Computed values

r²SCAN+rVV10 predicts that SiMe3(OEt) adsorbed on Ru(0001), with a full layer of H in fcc hollows (0.99 intact molecules per nm²) has a net Bader charge on the adsorbate of -0.02 e and a work function change on adsorption of -0.43 eV.